First-principles data

- MgLaRbSe₃ [Cmcm]: DFT-HSE06 calculated smallest valence-to-conduction band separation at the same k-point 3.47 eV, calculated E_gap with SO coupling 3.22 eV, calculated lowest direct energy gap with spin–orbit effects 3.34 eV
- W₂AgYO₈ [C2/m]: DFT-HSE06 calculated smallest valence-to-conduction band separation at the same k-point 4.53 eV, calculated E_gap with SO coupling 4.44 eV, calculated lowest direct energy gap with spin–orbit effects 4.46 eV
- Sr2PtZrO6 [Fm-3m]: DFT-HSE06 calculated smallest valence-to-conduction band separation at the same k-point 3.58 eV, calculated E_gap with SO coupling 3.46 eV, calculated lowest direct energy gap with spin–orbit effects 3.49 eV
- MoLa₂N₄ [P2₁/c]: DFT-HSE06 calculated smallest valence-to-conduction band separation at the same k-point 2.79 eV, calculated E_gap with SO coupling 2.78 eV